Calculated properties

Task: estimate the HSE06 result for β-SeO₂(010) surface (outermost layer O, subsurface SeO, from the bulk band edges).
Answer: ionisation energy 9.40 eV

Q: What does r²SCAN give for Cd₂GeSiP₄(001) surface (space group I4̄) (outermost layer a half-occupied layer of P, subsurface CdSi, from the bulk band edges)?
A: The ionisation energy is 5.75 eV.

Task: estimate the HSE06 result for Cd₂MgSe₂S(310) surface (space group Cmc2₁) (outermost layer CdSe, subsurface MgCdSeS, from the bulk band edges).
Answer: ionisation energy 6.68 eV

Q: What does r²SCAN+U+rVV10 give for C₄H₆MnO₆(010) surface (space group P2₁2₁2₁) (outermost layer H, subsurface HO, O, H (out of C₂H), a half-occupied layer of H, 2 C (out of C₂H) and O, from the bulk band edges)?
A: The ionisation energy is 6.39 eV.

Task: estimate the HSE06 result for the (210) surface of luzonite-type InGa3P4 (space group P-43m) (ending in P over 2 Ga, from the bulk band edges).
Answer: ionisation energy 5.39 eV

Task: estimate the r²SCAN result for the (001) surface of Ba3NF3 (space group P21/m) (ending in F over Ba, from the bulk band edges).
Answer: ionisation energy 1.86 eV

Q: What does HSE06 give for Zn₂Sr₂Sb₂O(101̄1) surface (space group P6₃/mmc) (outermost layer a half-occupied layer of SrZn₂, subsurface O, from the bulk band edges)?
A: The ionisation energy is 3.24 eV.

Task: estimate the HSE06 result for UO₈I₂(011) surface (space group P2₁/c) (outermost layer I, subsurface O, from the bulk band edges).
Answer: ionisation energy 7.90 eV

Task: estimate the HSE06 result for the (0001) surface of Li7NbO6 (space group R3) (ending in 3 Li over 3 O and Li, from the bulk band edges).
Answer: ionisation energy 5.17 eV

Q: What does HSE06 give for a (101̄0)-oriented surface of majindeite (Mo₃Mg₂O₈) (outermost layer a half-occupied layer of O, subsurface O, from the bulk band edges)?
A: The ionisation energy is 7.13 eV.

Task: estimate the r²SCAN+U result for the (11-2) surface of KCrV2O7 (space group P2/c) (ending in half a plane of O over half a plane of O and O, from the bulk band edges).
Answer: ionisation energy 6.82 eV

Task: estimate the HSE06 result for Ca₃GeN₃(101̄1) surface (space group R3̄) (outermost layer Ca, subsurface N, from the bulk band edges).
Answer: ionisation energy 2.83 eV

Task: estimate the HSE06 result for the (100) surface of Dy4B4O11F2 (space group C2/c) (ending in O over Dy, from the bulk band edges) (remark: 4f levels left out).
Answer: ionisation energy 7.56 eV

Task: estimate the HSE06 result for the (110) surface of Cd(NH3)2B6O10N2H6 (space group Fdd2) (ending in H (out of NH4B2O2) over half a plane of O, B, NH3B2O2 (out of NH4B2O2) and H2O2, from the bulk band edges).
Answer: ionisation energy 7.87 eV

Task: estimate the HSE06 result for VInO₄(011) surface (space group Cmcm) (outermost layer 2 O, subsurface 2 O and V, from the bulk band edges).
Answer: ionisation energy 9.11 eV

Task: estimate the r²SCAN result for the (100) surface of LiCa4B3N6 (space group Im-3m) (ending in half a plane of Ca over N, from the bulk band edges).
Answer: ionisation energy 2.26 eV